DFT results

PBEsol gives a neutral vacancy on the Si sublattice (site 3 of 5) in orthorhombic SiGe in Imm2 (32-atom host supercell, Si-rich regime) a formation enthalpy of 2.8 eV.
r²SCAN predicts that a neutral vacancy on the Cs sublattice (10-fold site) in tetragonal Cs3MnCl5 in I4/mcm (36-atom host supercell, chemical potentials taken from the elemental phases) has a formation enthalpy of 5.0 eV.
HSE06 gives a neutral vacancy on the Pt sublattice in hexagonal Zr3Ti2Pt3 in P63/mcm (32-atom host supercell, chemical potentials taken from the elemental phases) (remark: doubtful: it includes the strain energy of another functional's geometry) a formation enthalpy of 4.7 eV.
r²SCAN predicts that a neutral Ir vacancy (12-fold site) in CrIr2 in P-62m (27-atom cell, Cr-rich) has a formation enthalpy of 2.0 eV.
PBEsol predicts that neutral antisite Ti on the Si sublattice in tetragonal TiCoSi in P4/nmm (24-atom host supercell, chemical potentials taken from the elemental phases) has a formation enthalpy of 3.0 eV.
PBEsol predicts that neutral antisite Sn on the Mn sublattice in tetragonal BaMn2Sn2 in I4/mmm (25-atom host supercell, chemical potentials taken from the elemental phases) has a formation enthalpy of -0.1 eV.
SevenNet-l3i5+D3(BJ) (machine-learned potential) gives a neutral interstitial O atom in trigonal Zr3SSe5 in P3m1 (36-atom host supercell, chemical potentials taken from the elemental phases) a formation enthalpy of -1.6 eV.
PET-OMat-S (machine-learned potential) gives a neutral vacancy on the P sublattice (site 3 of 4) in trigonal In8P4As3Sb in P3m1 (48-atom host supercell, chemical potentials taken from the elemental phases) a formation enthalpy of 2.1 eV.
PET-OMat-S (machine-learned potential) gives a neutral Ge vacancy (9-fold site) in BaPd6Ge4 in P-6m2 (33-atom cell, from the pure elements) a formation enthalpy of 2.0 eV.
r²SCAN predicts that a neutral Te-on-Sr antisite (next to 2 Ge, 3 I and 1 Te) in Sr4GeTeI2 in P2/m (32-atom cell, from the pure elements) has a formation enthalpy of 0.6 eV.
r²SCAN gives a neutral vacancy on the Y sublattice (next to 1 Au and 2 Ge) in tetragonal Y8AuGe5 in I-4 (28-atom host supercell, chemical potentials taken from the elemental phases) a formation enthalpy of 2.7 eV.
WC gives a neutral Sn-on-Cu antisite (site 3 of 3) in NiAu4Cu3Sn4 in Pmmm (24-atom cell, from the pure elements) (remark: doubtful: it includes the strain energy of another functional's geometry) a formation enthalpy of 1.1 eV.